When ordered Mg₀.₂₅Cd₀.₅Zn₀.₂₅Pt (P4/mmm) is calculated with r²SCAN, the theoretical density is 14.35 g/cm³, the energy relative to competing phases is -3 meV atom⁻¹, the E_coh per atom is 4.10 eV atom⁻¹ and the Fermi-level density of states is 0.24 per eV per atom.

We ran PBE on famatinite Cu₃SbS₄ (I-42m) and found that its theoretical density is 4.58 g/cm³, its energy relative to competing phases is -6 meV atom⁻¹, its E_coh per atom is 3.42 eV atom⁻¹ and its Fermi-level density of states is 0.29 per eV per atom. In the lab, it shows a density of 4.52 g/cm³ (famatinite, given as specific gravity).

When CsMnPd₃As₂ (Pnma) is calculated with r2SCAN+rVV10, the theoretical density is 7.23 g/cm³, the energy relative to competing phases is 74 meV atom⁻¹, the E_coh per atom is 3.86 eV atom⁻¹ and the Fermi-level density of states is 0.41 per eV per atom.

When TlLuSe2 (P63/mmc) is calculated with r2SCAN+rVV10, the theoretical density is 8.15 g/cm³, the energy relative to competing phases is -71 meV atom⁻¹ and the E_coh per atom is 4.63 eV atom⁻¹.